Simulation summary

crystal & symmetry & functional & result \\
\hline
RbAgSe & #187 & r2SCAN+rVV10 & field gradient Vzz (Se) -16.2 ×10²¹ V/m²; field gradient's asymmetry (Se) 0.00 \\
Y$_{4}$GeTe$_{2}$S & #10 & r2SCAN+rVV10 & electrons per atom (filled shells, Te 5s) 1.6; band centre from the Fermi level (filled shells, Te 5s) -12.44 eV; electrons per atom (filled shells, Te 5p) 4.6; band centre from the Fermi level (filled shells, Te 5p) -4.06 eV; electrons per atom (filled shells, S 3p) 4.7; band centre from the Fermi level (filled shells, S 3p) -5.30 eV \\
Zr6Cu5Al & Immm & r2SCAN & mean Bader basin volume (Zr) 16.1 Å³; mean Bader basin volume (Cu) 19.1 Å³; mean Bader basin volume (Al) 20.5 Å³ \\
La$_{5}$Ir$_{2}$ & #15 & r2SCAN & mean Bader charge (La) 0.92 e; mean Bader charge (Ir) -2.30 e \\
Sr$_{4}$PtAg$_{3}$ & #25 & r2SCAN & reflectance (450 nm) 50 %; reflectance (550 nm) 51 %; reflectance (633 nm) 55 %; reflectance (650 nm) 55 % \\
Ac2(CN2)NI & Cmmm & r2SCAN & mean Bader charge (Ac) 2.09 e; mean Bader charge (C) 1.72 e; mean Bader charge (N) -1.73 e; mean Bader charge (I) -0.73 e \\
BaPdAuBi2 & P21/m & r2SCAN+rVV10 & unscreened plasma energy of free electrons 3.59 eV; least unscreened plasma energy over polarisations 2.84 eV; lowest plasmon 10.76 eV; plasmonic quality −ε1/ε2 at 633 nm 0.05; sunlight absorbed by an opaque piece 44 %; daylight through a 10 nm film 35 % \\
Ba$_{2}$CaIn$_{2}$As$_{4}$ & #12 & r2SCAN+rVV10 shifted to the HSE06 gap & refractive index at 589 nm (at 10° from c) 3.59; refractive index at 589 nm (along b) 3.60; refractive index at 589 nm (at 29° from a) 4.03 \\
Na$_{3}$GaS$_{3}$ & #14 & r2SCAN & shear modulus 11.1 GPa; Young's modulus 29.6 GPa; Poisson ratio 0.33; density 2.49 g/cm³; hydrostatic bulk modulus 28.0 GPa; universal anisotropy index 1.2 \\
Ca$_{2}$Ni$_{12}$Ge$_{7}$ & #174 & r2SCAN & electrons per atom (filled shells, Ni 3d) 8.9; band centre from the Fermi level (filled shells, Ni 3d) -2.05 eV; electrons per atom (filled shells, Ge 4s) 1.5; band centre from the Fermi level (filled shells, Ge 4s) -9.46 eV; electrons per atom (filled shells, Ge 4p) 3.3; band centre from the Fermi level (filled shells, Ge 4p) -3.89 eV \\
C$_{14}$H$_{11}$ClN$_{4}$O$_{2}$S & #2 & r2SCAN+rVV10 & electron mass (at 8° from [1−10]) 4.8 m_e; electron mass (at 3° from [110]) 8.6 m_e \\
NiZr$_{3}$S$_{6}$ & #148 & r2SCAN & formation energy -1.6 eV per atom \\
Cr$_{2}$P$_{3}$ & #12 & r2SCAN & bulk modulus 96 GPa \\
Mg$_{4}$Ag$_{2}$Zn$_{3}$ & #164 & r2SCAN & elastic constant (C11) 129 GPa; elastic constant (C12) 45.3 GPa; elastic constant (C13) 27.5 GPa; elastic constant (C33) 112 GPa; elastic constant (C44) 17.8 GPa; elastic constant (C14) -19.5 GPa \\
Sr3Ga2ZrO8 & P-3m1 & r2SCAN & distance to the next valence band 0.00 eV \\
Ba3CaF8 & I4/mmm & r2SCAN & bulk over shear modulus 2.41; longitudinal sound speed 4.71 km/s; transverse sound speed 2.44 km/s; mean sound speed 2.73 km/s; Debye temperature 309 K; minimum lattice thermal conductivity 0.77 W/(m K) \\